Simulation summary

GeH4 over fluorinated rutile TiO2(110) bearing F at 5.2 nm⁻² in terminal and 5.2 nm⁻² in bridging sites, coverage 0.87 per nm², reacted: split into GeH2F2 (with F2 from the surface, unbound) and H2 (unbound), 2 Ge-H bonds opened and 1 H-H bond formed by rev-vdW-DF2//r2SCAN+rVV10 (remark: not checked against measurements; electrons probably enter the slab's conduction band, so it's sensitive to the cell and method; depends on the slab's thickness; the surface is metastable, as it has a lower form; other products may be lower) → reactive chemisorption energy, gas-phase reference (negative = exothermic) -1.08 eV